Q: What does LDA give for monoclinic Hg3Pt2Se2Te3 (C2/m, No. 12) (remark: doubtful: it includes the strain energy of another functional's geometry)?
A: The formation energy from the elements is -0.11 eV/atom.

Q: What does r2SCAN give for Y2ScInAs4 (I-4m2)?
A: The calculated band gap is 0.00 eV.

Task: estimate the EAM (force field) result for Zr9Pd11 (I4/m).
Answer: mean atomic volume 19.1 Å³ per atom

Q: What does vdW-DF-C09 give for monoclinic Hg3Sn3Se2Te4 (Cm, No. 8)?
A: The calculated band gap is 0.00 eV.

Q: What does r2SCAN give for trigonal V3Si5C8 (P3m1, No. 156)?
A: The magnetization M is 0.18 Bohr magnetons per atom.

Task: estimate the PET-OMat-S (machine-learned potential) result for tetragonal GaCo2Ta (P4/mmm, No. 123) (remark: without LO-TO splitting).
Answer: highest Γ-point phonon frequency 218 cm⁻¹

Q: What does HSEsol give for tetragonal GaCd2LiS4 (I-4, No. 82) (+4.5% (001) biaxial strain)?
A: The calculated direct band gap is 2.507 eV.

Q: What does LDA give for rhombohedral CdPb6STe6 (R3m, No. 160) (remark: doubtful: it includes the strain energy of another functional's geometry)?
A: The formation energy from the elements is -0.39 eV/atom.